{"compound": "Tl2TeCl6", "space_group": "Fm-3m, cubic", "system": "+2% uniaxial strain along [001], other dimensions held", "method": "PBE", "effective mass of electrons [mₑ]": 0.46}
{"compound": "BaPbZr2O6", "space_group": "Cm, monoclinic", "system": "-2.25% biaxial strain in the (100) plane", "method": "mBJ", "effective mass of electrons [mₑ]": 0.72}
{"compound": "Al4HfTiO10", "space_group": "Amm2, orthorhombic", "system": "-2.4% biaxial strain in the (001) plane", "method": "PBEsol", "effective mass of electrons [mₑ]": 4.53}
{"compound": "Y2Pd2BiSb", "space_group": "R3m, rhombohedral", "system": "on the lattice of Y2Ni2BiSb", "method": "PBEsol", "remark": "doubtful: the gap is so narrow that the bands may be inverted", "effective mass of electrons [mₑ]": 0.59}
{"compound": "ScPbAsI2", "space_group": "P-6m2, hexagonal", "method": "r²SCAN+rVV10", "effective mass of electrons [mₑ]": 0.99}
{"compound": "antifluorite Li2Te", "space_group": "Fm-3m", "method": "r2SCAN", "effective mass of electrons [mₑ]": 0.35}
{"compound": "Ga2AlN3", "space_group": "P6_3mc, hexagonal", "method": "mBJ", "effective mass of electrons [mₑ]": 0.28}
{"compound": "Pb5SSe4", "space_group": "Immm, orthorhombic", "system": "+3.6% uniaxial strain along [001]", "method": "r2SCAN", "effective mass of electrons [mₑ]": 0.16}